Simulation summary

MnCu (space group #123), same cell size and shape as MnPd / HSE06 / density of states within about 0.4 eV of the Fermi level 0.365 states/eV per atom / highest zone-centre vibration of the computed cell 192.6 cm⁻¹ / largest spin moment on one atom 4.550 μB
B2 RuHf (space group Pm-3m) / MS0 / density of states within about 0.4 eV of the Fermi level 0.218 states/eV per atom
MnFeCo2Ni8 (space group #42) / r2SCAN / density of states within about 0.4 eV of the Fermi level 0.829 states/eV per atom / spin polarisation near the Fermi level -64.11 % / highest zone-centre vibration of the computed cell 344.3 cm⁻¹ / largest spin moment on one atom 3.510 μB / energy of mixing from FeCoNi4 and MnCoNi4 in the Pmm2 structure 3.323 meV/atom
VPt3 (space group Fmmm) / r2SCAN / density of states within about 0.4 eV of the Fermi level 0.851 states/eV per atom / spin polarisation near the Fermi level 36.50 % / largest spin moment on one atom 1.332 μB; vs expt.: VPt3 (phase not stated): ordered moment = 1 μB (for V, 1.7 K, atomically ordered)
CoPdPt2Ni4Ge2Si2 (space group #107) / PBEsol / density of states within about 0.4 eV of the Fermi level 0.410 states/eV per atom / shear modulus (Hill average) 63.23 GPa / Young's modulus (Hill average) 172.7 GPa / highest zone-centre vibration of the computed cell 420.1 cm⁻¹ / energy of mixing from PdPtNi2GeSi and CoPtNi2GeSi in the P4mm structure -1.933 meV/atom / Poisson's ratio (Hill average) 0.365
Cu3Sn (space group #71) / r2SCAN / density of states within about 0.4 eV of the Fermi level 0.237 states/eV per atom
Y4Hf3ZrPb4 (space group #12), same cell size and shape as Y4Hf3ZrSb4 / PBEsol / density of states within about 0.4 eV of the Fermi level 1.052 states/eV per atom
LuIr2B2N (space group #139) / PBEsol / density of states within about 0.4 eV of the Fermi level 0.200 states/eV per atom / highest zone-centre vibration of the computed cell 1238 cm⁻¹
PtNiAgAl3 (space group #99) / LAK / density of states within about 0.4 eV of the Fermi level 0.309 states/eV per atom
In3N2P (space group #156), +3% uniaxial deformation along [11-20], cell otherwise fixed / PBEsol / density of states within about 0.4 eV of the Fermi level 0.077 states/eV per atom / energy relative to the unstrained cell 7.595 meV/atom / uniaxial stress, positive in tension 4.273 GPa
NbSn3S8 (space group #164), at 0.5 GPa / r²SCAN+D3(BJ) / density of states within about 0.4 eV of the Fermi level 0.287 states/eV per atom
Sc3InBi2O4 (space group #38) / r2SCAN / density of states within about 0.4 eV of the Fermi level 0.135 states/eV per atom / highest zone-centre vibration of the computed cell 674.7 cm⁻¹
Ta4C2Se2TeS (space group #8) / rVV10 / density of states within about 0.4 eV of the Fermi level 0.239 states/eV per atom / shear modulus (Hill average) 42.62 GPa / Young's modulus (Hill average) 105.0 GPa / highest zone-centre vibration of the computed cell 597.0 cm⁻¹ / energy of mixing from Ta2CSeTe and Ta2CSeS in the P3m1 structure -0.105 meV/atom / Poisson's ratio (Hill average) 0.232
SrCaN2H (space group #2) / r2SCAN / density of states within about 0.4 eV of the Fermi level 0.355 states/eV per atom / highest zone-centre vibration of the computed cell 1274 cm⁻¹ / energy of mixing from Sr2N2H and Ca2N2H in the C2/c structure 10.07 meV/atom
Zr3TiV2C6 (space group P3m1), on the lattice of Ta3TiV2C6 / HSE06 / density of states within about 0.4 eV of the Fermi level 0.217 states/eV per atom
Sc3Ru2Ga (space group #123) / PBEsol / density of states within about 0.4 eV of the Fermi level 0.484 states/eV per atom
Au6Bi3Te2Se (space group #8) / HSE06 / density of states within about 0.4 eV of the Fermi level 0.316 states/eV per atom
Ta3Nb5Pt2 (space group Amm2) / HSE06 / density of states within about 0.4 eV of the Fermi level 0.846 states/eV per atom / highest zone-centre vibration of the computed cell 239.6 cm⁻¹
theta-MnN, -3% [110] uniaxial strain / r²SCAN+rVV10 / density of states within about 0.4 eV of the Fermi level 0.300 states/eV per atom / largest spin moment on one atom 3.375 μB / energy relative to the unstrained cell 8.559 meV/atom / uniaxial stress, positive in tension -11.27 GPa; vs expt.: unstrained MnN (θ, tetragonally distorted rocksalt, I4/mmm): ordered moment = 3.3 μB (for Mn, 298 K, neutron powder diffraction)
Ru2PdPtO8 (space group #71) / HSE06 (remark: doubtful: the run may have ended in a false, metastable or unconverged electronic or spin state) / density of states within about 0.4 eV of the Fermi level 0.258 states/eV per atom / highest zone-centre vibration of the computed cell 780.4 cm⁻¹
Ca4Cd (space group #2) / vdW-DF3-opt1 / density of states within about 0.4 eV of the Fermi level 1.028 states/eV per atom
ordered Mg0.6Zn0.2Cd0.2 (space group #8) / PBEsol (remark: doubtful: it relaxed to a cell whose proportions differ from the given one's by over 8%) / density of states within about 0.4 eV of the Fermi level 0.325 states/eV per atom / highest zone-centre vibration of the computed cell 290.8 cm⁻¹ / energy of mixing from Mg3Zn2 and Mg3Cd2 in the Immm structure 8.757 meV/atom
HfZr5Rh4Cu2 (space group #107), (110) plane strained biaxially by +1.5% / HSE06 / density of states within about 0.4 eV of the Fermi level 0.622 states/eV per atom / energy relative to the unstrained cell 2.097 meV/atom / mean in-plane stress, positive in tension 1.712 GPa
Zr3PdAu5Al3 (space group #44) / PBEsol / density of states within about 0.4 eV of the Fermi level 0.320 states/eV per atom / highest zone-centre vibration of the computed cell 246.9 cm⁻¹
Y6CoO12 (space group #148), same cell size and shape as Sc6CoO12 / PBEsol / density of states within about 0.4 eV of the Fermi level 0.459 states/eV per atom / spin polarisation near the Fermi level -52.32 % / largest spin moment on one atom 1.371 μB
Pd9InSb2 (space group #164) / r²SCAN+rVV10 / density of states within about 0.4 eV of the Fermi level 0.361 states/eV per atom
Au3Sn6BiSb2 (space group #12) / HSE06 / density of states within about 0.4 eV of the Fermi level 0.397 states/eV per atom
Sc3Zr2TiCo6 (space group #65), (001) plane strained biaxially by +1.2% / r2SCAN (remark: doubtful) / density of states within about 0.4 eV of the Fermi level 0.419 states/eV per atom / spin polarisation near the Fermi level 47.32 % / largest spin moment on one atom 1.311 μB / energy relative to the unstrained cell 3.550 meV/atom / mean in-plane stress, positive in tension 2.995 GPa
Pt4Ag6LiAu (space group #139) / AM05 (remark: doubtful) / density of states within about 0.4 eV of the Fermi level 0.479 states/eV per atom
Ti2Mo2SSe7 (space group P3m1) / rev-vdW-DF2 / density of states within about 0.4 eV of the Fermi level 0.307 states/eV per atom
Nb2IrAl3 (space group #194) / r2SCAN / density of states within about 0.4 eV of the Fermi level 0.511 states/eV per atom
CoCuPt8 (space group #65) / r2SCAN / density of states within about 0.4 eV of the Fermi level 1.115 states/eV per atom / spin polarisation near the Fermi level -17.10 % / highest zone-centre vibration of the computed cell 226.3 cm⁻¹ / largest spin moment on one atom 2.293 μB / energy of mixing from CoPt4 and CuPt4 in the I4/mmm structure 10.45 meV/atom